Calculated properties

Ni at the Mn position (Ni(Mn)) in H2MnPCO6 (C2/m, monoclinic) (1/4 substitution) was studied in DFT-r2SCAN, where its total spin moment per cell equals 17 μB and its highest spin moment of any atom equals 4.488 μB.

Within DFT-PBEsol, the neutral Co vacancy (V(Co)) in a sheet of CoCl3 (cobalt(III) chloride) (32-atom host supercell) is found to have a total spin moment per cell of 3 μB and a highest spin moment of any atom of 0.477 μB.

Within DFT-r2SCAN, a neutral In vacancy (site 2 of 2) in KYIn2I6 (R3) (30-atom cell) is found to have a total spin moment per cell of 1 μB and a highest spin moment of any atom of 0.348 μB.

Li substituting for Zn in ZnMn3O7 (R-3) (1 in 4) was studied in DFT-r2SCAN (remark: not the ground state), where its total spin moment per cell equals 35 μB and its highest spin moment of any atom equals 2.638 μB.

Pb at the In position (Pb(In)) in InPO4 (indium phosphate) (I41/amd, tetragonal) (1/8 substitution) was studied in r2SCAN+rVV10, where its total spin moment per cell equals 1 μB and its highest spin moment of any atom equals 0.297 μB.

Within CAM-B3LYP, the neutral In vacancy (V(In)) (site 4 of 7) in In7As3Sb4 (Cm, monoclinic) (42-atom host supercell) (remark: doubtful) is found to have a total spin moment per cell of 0.500 μB and a highest spin moment of any atom of 0.113 μB.

H at the Ga position (H(Ga)) in InGaZnO4 (IGZO) (R3m, rhombohedral) (1/4 substitution) was studied in mBEEF, where its total spin moment per cell equals 2 μB and its highest spin moment of any atom equals 0.201 μB.

The neutral Sb self-interstitial (Sb(i)) in In7As2Sb5 (P1, triclinic) (42-atom host supercell) was studied in TM (remark: doubtful: the moment doesn't fit the electron count, so bands are partly filled on this k-mesh), where its total spin moment per cell equals 0.750 μB and its highest spin moment of any atom equals 0.135 μB.